| compound | space group | functional | result |
|---|---|---|---|
| monoclinic GeSi3 | P2/m, no. 10 | Tersoff (force field) | V/N 20.6 Å³ per atom |
| trigonal CGe8Si3 | P3m1, no. 156 | r2SCAN | mass per unit volume 4.644 g/cm3; mean nearest-neighbor separation 2.311 Å; lattice constant a 3.831 Å; unit cell dimension c 19.05 Å; avg. NN distance at the C site (4 neighbors) 2.209 Å |